Simulation summary

formula  symmetry  theory  result
DyPm3O6  #148  r2SCAN meta-GGA  hole effective mass in the ab plane 5.3 m_e; effective mass of holes in the c direction 17 m_e
InRb2P2S7  #12  r²SCAN+rVV10  hole eff. mass (b direction) 1.4 m_e; hole effective mass at 19° from the normal to the ab plane 4.0 m_e; valence-band hole effective mass at an angle of 19° to a 29 m_e
TiUK2Se4  #10  r²SCAN+rVV10  hole eff. mass (b direction) 0.49 m_e; hole effective mass mh* at 4° from the (100) normal 25 m_e
Li4Dy3HoTe8  R-3m  r²SCAN+rVV10  hole effective mass in the ab plane 0.87 m_e; effective mass of holes in the c direction 0.34 m_e
YRbCs2Br6  #14  r²SCAN+rVV10  hole eff. mass (b direction) 9.2 m_e; valence-band hole effective mass at an angle of 4° to a 17 m_e
Cs3K2TcO6  C2/m  r2SCAN meta-GGA  mh* at 4° from [101] 2.5 m_e; mh* at 6° from [10−1] 13 m_e; hole eff. mass (b direction) 37 m_e
Ni2BaS3  #92  r2SCAN meta-GGA  hole effective mass in the ab plane 1.8 m_e; effective mass of holes in the c direction 4.3 m_e
TlBa2PuO6  C2/m  r2SCAN meta-GGA  hole eff. mass (b direction) 1.5 m_e; hole effective mass mh* at 18° from the (100) normal 1.9 m_e; mh* (18° from c) 7.8 m_e